Computed values

Within r²SCAN, BiNbO₄ (space group #88) (remark: elastically unstable) is found to have an elastic constant (C16) of -47.9 GPa.
Within r²SCAN+rVV10, Ba₂P₃Zn₂ (space group #12) is found to have an elastic constant (C11) of 118 GPa, an elastic constant (C12) of 27.2 GPa, an elastic constant (C13) of 24.7 GPa, an elastic constant (C22) of 109 GPa, an elastic constant (C23) of 36.7 GPa and an elastic constant (C33) of 83.2 GPa.
Ba₆S₅Te (space group #12) was studied in r²SCAN+rVV10, where its elastic constant (C44) equals 33.3 GPa, its elastic constant (C55) equals 33.7 GPa, its elastic constant (C66) equals 25.0 GPa, its elastic constant (C15) equals -11.7 GPa, its elastic constant (C25) equals 11.5 GPa and its elastic constant (C35) equals -0.2 GPa.
Within r²SCAN+U, HfVO4 (space group P2/c) is found to have an elastic constant (C44) of 92.1 GPa, an elastic constant (C55) of 97.2 GPa, an elastic constant (C66) of 99.1 GPa, an elastic constant (C15) of 12.2 GPa, an elastic constant (C25) of -8.8 GPa and an elastic constant (C35) of -14.2 GPa.
Cu₂Rb₂S₄Ti (space group #132) was studied in r²SCAN, where its elastic constant (C11) equals 81.8 GPa, its elastic constant (C12) equals 18.1 GPa, its elastic constant (C13) equals 20.5 GPa, its elastic constant (C33) equals 54.6 GPa, its elastic constant (C44) equals 17.5 GPa and its elastic constant (C66) equals 25.5 GPa.
Al₂Cl₈Co (space group #15) was studied in r²SCAN+U+rVV10, where its elastic constant (C11) equals 28.3 GPa, its elastic constant (C12) equals 9.9 GPa, its elastic constant (C13) equals 11.1 GPa, its elastic constant (C22) equals 15.7 GPa, its elastic constant (C23) equals 6.0 GPa and its elastic constant (C33) equals 28.9 GPa.
Within r²SCAN, LiInSiO4 (space group Pnma) is found to have an elastic constant (C44) of 51.5 GPa, an elastic constant (C55) of 65.4 GPa and an elastic constant (C66) of 62.4 GPa.
C7H10N2O5 (space group P21) was studied in r²SCAN+rVV10, where its elastic constant (C46) equals -2.1 GPa.
Sb₅TeY₆ (space group #12) was studied in r²SCAN+rVV10, where its elastic constant (C11) equals 120 GPa, its elastic constant (C12) equals 32.7 GPa, its elastic constant (C13) equals 47.0 GPa, its elastic constant (C22) equals 120 GPa, its elastic constant (C23) equals 47.0 GPa and its elastic constant (C33) equals 105 GPa.
Ba2TiO4 (space group P21/c) was studied in r²SCAN, where its elastic constant (C46) equals -3.3 GPa.
K₄LiNp₃O₁₂ (space group #229) was studied in r²SCAN, where its elastic constant (C11) equals 161 GPa, its elastic constant (C12) equals 39.8 GPa and its elastic constant (C44) equals 35.9 GPa.
Within r²SCAN, F₄KOV (space group #14) is found to have an elastic constant (C11) of 29.2 GPa, an elastic constant (C12) of 14.6 GPa, an elastic constant (C13) of 13.2 GPa, an elastic constant (C22) of 35.8 GPa, an elastic constant (C23) of 8.7 GPa and an elastic constant (C33) of 55.4 GPa.
Al₂Ga₂LaMg (space group #164) was studied in r²SCAN, where its elastic constant (C11) equals 109 GPa, its elastic constant (C12) equals 68.6 GPa, its elastic constant (C13) equals 34.7 GPa, its elastic constant (C33) equals 123 GPa, its elastic constant (C44) equals 56.3 GPa and its elastic constant (C14) equals -14.5 GPa.
Within r²SCAN+rVV10, β-O₂Se is found to have an elastic constant (C11) of 148 GPa, an elastic constant (C12) of 13.7 GPa, an elastic constant (C13) of 7.9 GPa, an elastic constant (C22) of 53.6 GPa, an elastic constant (C23) of 22.5 GPa and an elastic constant (C33) of 30.5 GPa.
Within r²SCAN, Cu₂Nd₄O₇ (space group #12) is found to have an elastic constant (C46) of -12.8 GPa.
Within r²SCAN+U, MnO₆V₂Zr (space group #1) is found to have an elastic constant (C45) of 0.4 GPa, an elastic constant (C46) of 2.1 GPa and an elastic constant (C56) of -0.1 GPa.
Within r²SCAN+U, Ni9O10 (space group P-1) is found to have an elastic constant (C24) of 11.8 GPa, an elastic constant (C25) of 11.9 GPa, an elastic constant (C26) of 6.0 GPa, an elastic constant (C34) of -3.7 GPa, an elastic constant (C35) of -13.9 GPa and an elastic constant (C36) of 3.3 GPa.
Within r²SCAN, Pd₃Pt₄Zn (space group #12) is found to have an elastic constant (C46) of -3.9 GPa.
Ag2PdCr2S6 (space group C2/m) was studied in r²SCAN, where its elastic constant (C46) equals 1.4 GPa.
Within r²SCAN, NZr (space group #194) is found to have an elastic constant (C11) of 503 GPa, an elastic constant (C12) of 148 GPa, an elastic constant (C13) of 121 GPa, an elastic constant (C33) of 548 GPa and an elastic constant (C44) of 116 GPa.
Within r²SCAN, CuY₂Zn (space group #225) is found to have an elastic constant (C11) of 106 GPa, an elastic constant (C12) of 50.7 GPa and an elastic constant (C44) of 39.1 GPa.
Within r²SCAN, Hf₅P₆Sc (space group #12) is found to have an elastic constant (C44) of 121 GPa, an elastic constant (C55) of 121 GPa, an elastic constant (C66) of 88.0 GPa, an elastic constant (C15) of -45.4 GPa, an elastic constant (C25) of 45.7 GPa and an elastic constant (C35) of 0.5 GPa.
BaCa₅Zn₆ (space group #65) was studied in r²SCAN, where its elastic constant (C11) equals 68.0 GPa, its elastic constant (C12) equals 9.4 GPa, its elastic constant (C13) equals 22.8 GPa, its elastic constant (C22) equals 65.4 GPa, its elastic constant (C23) equals 23.8 GPa and its elastic constant (C33) equals 50.6 GPa.
C₁₂H₈F₂N₂ (space group #14) was studied in r²SCAN+rVV10, where its elastic constant (C46) equals 2.9 GPa.